Calculated properties

## I6InLiRb2 [I4]
r²SCAN+rVV10 results
volume: 39.1 Å^3/atom

## L21-AlNi2Ti
r²SCAN results
volume: 12.5 Å^3/atom

## FeCrCl4 [P21212]
r²SCAN+U+rVV10 results
volume: 21.4 Å^3/atom

## MgO6Ra2U [P63mc]
r²SCAN results
volume: 16.1 Å^3/atom

## CoNi5Pt2 [P4/mmm]
r²SCAN results
volume: 11.9 Å^3/atom

## HgH2 (mercury dihydride) [Cmc21]
rev-vdW-DF2 results
volume: 17.3 Å^3/atom

## Au2GaAl [P21/m]
r²SCAN results
volume: 17.5 Å^3/atom

## CdKLiS2 [P2/m]
r²SCAN+rVV10 results
volume: 22.8 Å^3/atom

## CsHfO3Tl [Ama2]
HSE06 results
volume: 20.5 Å^3/atom

## Ta8TeZr [P4/nmm]
PBE results
volume: 19.9 Å^3/atom

## Fe3Sb [P63/mmc]
r²SCAN results
volume: 14.4 Å^3/atom

## BiF6Fe [R-3]
r²SCAN+U results
volume: 15.2 Å^3/atom

## orthorhombic antiperovskite Ba3GeO
r²SCAN+rVV10 results
volume: 30.5 Å^3/atom

## Bi2CoFeO6 [P4mm]
r²SCAN+U results
volume: 13.2 Å^3/atom

## Ag2O7P2 [C2/m]
r²SCAN results
volume: 14.4 Å^3/atom

## Zr5Sb4 [P63/mcm]
PBEsol results
volume: 21.5 Å^3/atom